pristine Al(111), ordered monolayer of the phosphonic acid C18H39O3P (R-PO(OH)2 → RPO3H* + ½ H2, R = octadecyl), 4.15 molecules/nm², 2 per cell | r²SCAN+rVV10 on rev-vdW-DF2 geometries (remark: this kind of calculation missed its lab check; such changes were mostly too negative; a thicker slab binds a little more weakly) | WF shift vs. uncoated substrate -1.85 eV
bare rutile SnO2(110), ordered monolayer of the alcohol C12H26O (R-OH → RO* + H*, R = dodecyl, H* on a surface anion), 2.33 molecules per nm², 1 per cell | BEEF-vdW on rev-vdW-DF2 geometries (remark: this kind of calculation missed its lab check; sensitive to the slab's thickness; such changes were mostly too negative) | coating-induced work function change Δφ from the vacuum level shift under flat-band conditions -1.18 eV
bare tetragonal SrTiO3(001), TiO2-ended, ordered monolayer of the alcohol C18H38O (R-OH → RO* + H*, R = octadecyl, H* on a surface anion), 3.3 molecules per nm², 1 per cell | rev-vdW-DF2 (remark: this kind of calculation missed its lab check; such changes were mostly too negative) | coating-induced work function change Δφ from the vacuum level shift under flat-band conditions -0.68 eV
bare wurtzite ZnO(10-10), ordered monolayer of the carboxylic acid C12H24O3 (R-COOH → RCOO* + H*, R = 11-hydroxyundecyl, H* on a surface anion), 3.98 molecules per nm², 2 per cell | r²SCAN+rVV10 on rev-vdW-DF2 geometries (remark: this kind of calculation missed its lab check; such changes were mostly too negative) | coating-induced work function change Δφ from the vacuum level shift under flat-band conditions -1.21 eV